When a substitutional Ni impurity at the Co site in Co2 Ti2 Y1 (space group I4/mmm, no. 139) (1/10 substitution) is calculated with r²SCAN, the substitution energy E_sub is -0.36 eV.
We ran HSE06 on a substitutional Ga impurity at the Mg site in Hg2 Mg1 Te3 (space group Imm2, no. 44) (1/5 substitution) (remark: doubtful: it includes the strain energy of another functional's geometry) and found that its substitution energy E_sub is 1.97 eV.
We ran r²SCAN on a substitutional Ga impurity at the B site (site 1 of 2) in Al3 As6 B2 In1 (space group P1, no. 1) (1/8 substitution) and found that its substitution energy E_sub is -2.39 eV.
We ran PBEsol on a substitutional Nb impurity at the Re site in O3 Re1 Sr1 (space group C2/m, no. 12) (1/6 substitution) and found that its substitution energy E_sub is -1.85 eV.
We ran SCAN on a substitutional Sr impurity at the K site in K1 Na1 O6 Ta2 (space group Fm-3m, no. 225) (1/4 substitution) (remark: doubtful: it includes the strain energy of another functional's geometry) and found that its substitution energy E_sub is -2.07 eV.
When a substitutional Si impurity at the As site in As1 Ba2 Bi1 Cd1 (space group Cmc2_1, no. 36) (1/6 substitution) is calculated with PBEsol, the substitution energy E_sub is 1.98 eV.
When a substitutional Ge impurity at the Ti site in ilmenite-type zinc metatitanate (1/8 substitution) is calculated with PET-OMat-S (machine-learned potential), the substitution energy E_sub is 4.42 eV.
We ran r2SCAN+rVV10 on Cl substituting for F (site 1 of 2) in Cd4OF6 (space group P42/nmc) (1 in 24) and found that its substitution energy E_sub is 2.68 eV.
When a substitutional vanadium impurity at the Ti site in L12 titanium trialuminide (space group Pm-3m, no. 221) (1/8 substitution) is calculated with optPBE-vdW, the substitution energy E_sub is 0.98 eV.
We ran PBEsol on Pt substituting for Ir in L12 TaIr3 (space group Pm-3m) (1 in 24) and found that its substitution energy E_sub is 0.00 eV.
We ran GAM on Au substituting for Pd (site 3 of 3) in YPd6Cu6 (space group C2/m) (1 in 12) (remark: doubtful: it includes the strain energy of another functional's geometry) and found that its substitution energy E_sub is 0.21 eV.
When a substitutional Cu impurity at the Ag site in Ag1 Au3 Cs4 (space group Pmm2, no. 25) (1/4 substitution) is calculated with HSE06 (remark: doubtful: it includes the strain energy of another functional's geometry), the substitution energy E_sub is 0.46 eV.
When a substitutional C impurity at the N site (site 6 of 8) in N2 Sc1 Y1 (space group Pmm2, no. 25) (1/16 substitution) is calculated with r2SCAN+D3(BJ) (remark: doubtful: it includes the strain energy of another functional's geometry), the substitution energy E_sub is 4.22 eV.
We ran optB88-vdW on Ga substituting for Mn in a sheet of VMn3Te8 (1 in 9) (remark: doubtful: it includes the strain energy of another functional's geometry) and found that its substitution energy E_sub is 0.32 eV.
When Ga substituting for Ge (next to 3 Hf and 6 Rh) in HfRhGe (space group P31m) (1 in 9) is calculated with OFR2 (remark: doubtful: it includes the strain energy of another functional's geometry), the substitution energy E_sub is -0.01 eV.
We ran SevenNet-l3i5 (machine-learned potential) on Y substituting for Sr in infinite-layer SrCuO2 (space group P4/mmm) (1 in 8) and found that its substitution energy E_sub is -2.52 eV.
We ran r²SCAN on a substitutional Ga impurity at the Hg site (site 3 of 3) in Cd1 Hg3 S5 Zn1 (space group Cm, no. 8) (1/9 substitution) (remark: doubtful) and found that its substitution energy E_sub is -0.85 eV.
We ran PET-MAD-S 1.6 (machine-learned potential) on a substitutional Al impurity at the Y site in Au1 O2 Y1 (space group P6_3/mmc, no. 194) (1/8 substitution) and found that its substitution energy E_sub is 3.01 eV.
When a substitutional Nb impurity at the Sn site in La2 O6 Sn1 Sr1 (space group P2_1/c, no. 14) (1/4 substitution) is calculated with MACE-MPA-0 (machine-learned potential), the substitution energy E_sub is -3.39 eV.
We ran r2SCAN+rVV10 on a substitutional vanadium impurity at the Mo site in Co12 Mo2 Ta1 W1 (space group P-6m2, no. 187) (1/6 substitution) (remark: doubtful: it includes the strain energy of another functional's geometry) and found that its substitution energy E_sub is -0.63 eV.
When a substitutional Os impurity at the Ru site (site 1 of 3) in Ca2 Co1 Ge4 Ru3 (space group P-4m2, no. 115) (1/9 substitution) is calculated with HSE06, the substitution energy E_sub is 0.76 eV.
When a substitutional C impurity at the N site (next to 2 Ge and 2 Si) in Ge2 N8 Si3 Sn1 (space group Imm2, no. 44) (1/16 substitution) is calculated with PBEsol, the substitution energy E_sub is 3.38 eV.
We ran PBEsol on Ga substituting for Ge in Sc3ZnAl3Ge2 (space group P31m) (1 in 6) and found that its substitution energy E_sub is 0.33 eV.
When Te substituting for As in MgNi2AsO6 (space group R3) (1 in 4) is calculated with OFR2 (remark: doubtful: it includes the strain energy of another functional's geometry), the substitution energy E_sub is 1.00 eV.